[rev-vdW-DF2//r2SCAN+rVV10] amorphous GaF3, reaction Ga* + 3 F* + 2 CH4(g) → Ga vacancy + GaF(CH3)2(g) + 2 HF(g) at a top Ga atom (originally bonded to 5 F), 1.39 nm² cell (remark: r2SCAN+rVV10 missed its lab check on which materials etch; one site of one small amorphous model): overall reaction energy per atom removed = 3.93 eV
[HSE06-D3(BJ)//r2SCAN+rVV10] LaF3 in its bulk form (space group P-3c1), etch reaction LaF3(s) + 2 CO(g) → LaF3(CO)2(g) (remark: only r2SCAN+rVV10 has a lab check's verdict): overall reaction energy per atom removed = 3.79 eV
[rev-vdW-DF2//r2SCAN+rVV10] NiCl2 in its bulk form (space group R-3m), etch reaction NiCl2(s) + 2 CF3COOH(g) → Ni(CF3COO)2(g) + 2 HCl(g) (remark: only r2SCAN+rVV10 has a lab check's verdict; another spin state is close in energy): overall reaction energy per atom removed = 2.71 eV
[ωB97M-V//r2SCAN+rVV10] amorphous AlOF, reaction Al* + 3 F* + HCl(g) → Al vacancy + AlF2Cl(g) + HF(g) at a top Al atom (originally bonded to 4 F and 2 O), after surface restructuring, in a cell of 1.39 nm² (remark: r2SCAN+rVV10 missed its lab check on which materials etch; one site of one small amorphous model): overall reaction energy per atom removed = 5.61 eV
[HSE06-D3(BJ)//r2SCAN+rVV10] YF3(010), reaction Y* + 3 F* + 3 Al(CH3)3(g) → Y vacancy + Y(CH3)3(g) + 3 AlF(CH3)2(g) at a top Y atom (originally bonded to 8 F), 1.66 nm² cell (remark: r2SCAN+rVV10 missed its lab check on which materials etch): overall reaction energy per atom removed = 7.82 eV
[r2SCAN+rVV10] β-phase ZrF4(100) with a single added ZrF4 unit, reaction Zr* + 4 F* + 3 CH4(g) → ZrF(CH3)3(g) + 3 HF(g) at the added Zr atom (originally bonded to 6 F), lateral cell area of 1.54 nm² (remark: this method missed its lab check on which materials etch): overall reaction energy per atom removed = 9.47 eV
[RPBE//r2SCAN+rVV10] MgO in its bulk form (space group Fm-3m), etch reaction MgO(s) + 2 H(Me2amd)(g) → Mg(Me2amd)2(g) + H2O(g) (Me2amd = N,N'-dimethylacetamidinate) (remark: only r2SCAN+rVV10 has a lab check's verdict): overall reaction energy per atom removed = 1.37 eV
[RPBE//r2SCAN+rVV10] ZnCl2 in its bulk form (space group Pna21), etch reaction ZnCl2(s) + 2 C2H6(g) → Zn(C2H5)2(g) + 2 HCl(g) (remark: only r2SCAN+rVV10 has a lab check's verdict): overall reaction energy per atom removed = 3.62 eV